Simulation summary

r2SCAN meta-GGA gives the (111) surface plane of Heusler Cu2MnSn (outermost layer a half layer of Sn, subsurface Cu) an average surface stress (fxx + fyy)/2 (positive in tension) of 2.4 N/m. r2SCAN meta-GGA gives the (11-20) surface of AuGaO2 (R-3m) (ending in AuGaO2 over AuGaO2) an average surface stress (fxx + fyy)/2 (positive in tension) of 1.6 N/m. r2SCAN meta-GGA gives the (110) surface plane of Ti2CrRh (P4/mmm) (outermost layer Ti2CrRh, subsurface Ti2CrRh) an average surface stress (fxx + fyy)/2 (positive in tension) of 1.1 N/m. r2SCAN meta-GGA predicts that the (301) surface of rutile CrO2 (P42/mnm) (ending in O over Cr) has an average surface stress (fxx + fyy)/2 (positive in tension) of -2.4 N/m. r2SCAN meta-GGA gives the (10-11) surface of YIr3 (R-3m) (ending in half a plane of Y over Ir) an average surface stress (fxx + fyy)/2 (positive in tension) of 3.1 N/m. r2SCAN+U gives the (100) surface plane of FeTa2O6 (P42/mnm) (outermost layer 2 O, subsurface O) an average surface stress (fxx + fyy)/2 (positive in tension) of -1.2 N/m. r2SCAN meta-GGA predicts that the (10-10) surface plane of Zr6FeSb2 (P-62m) (outermost layer Zr, subsurface Sb) has an average surface stress (fxx + fyy)/2 (positive in tension) of -0.3 N/m. r2SCAN+rVV10 predicts that the (101) surface plane of Tl5Te2Cl (I4/mcm) (outermost layer a half layer of Tl, subsurface Te, Tl, Cl, Tl, Te and 3 Tl) has an average surface stress (fxx + fyy)/2 (positive in tension) of 0.2 N/m. r2SCAN meta-GGA predicts that the (101) surface plane of Ca2MgPt2 (Immm) (outermost layer a half layer of Mg, subsurface Ca) has an average surface stress (fxx + fyy)/2 (positive in tension) of 1.5 N/m. r2SCAN meta-GGA predicts that the (001) surface plane of Er2Mg2Ru (I4/mmm) (outermost layer Mg, subsurface Er) has an average surface stress (fxx + fyy)/2 (positive in tension) of 1.0 N/m. r2SCAN meta-GGA gives the (101) surface of ErFe2Ge2 (I4/mmm) (ending in half a plane of Er over Fe) an average surface stress (fxx + fyy)/2 (positive in tension) of -0.1 N/m. r2SCAN meta-GGA gives the (10-10) surface plane of ScTaN2 (P63/mmc) (outermost layer Ta (out of TaN2), subsurface 2 N (out of TaN2) and 2 Sc) an average surface stress (fxx + fyy)/2 (positive in tension) of 3.4 N/m.